{"compound": "NbIrGa5", "space_group": "#123", "method": "PET-OMat-S (machine-learned potential)", "elastic constant C44 [GPa]": 49.65, "VRH Poisson's ratio": 0.349, "longitudinal sound speed in the polycrystalline material [km s⁻¹]": 4.391, "polycrystalline shear wave velocity [km s⁻¹]": 2.117, "elastic Debye temperature θ_D [K]": 276.0}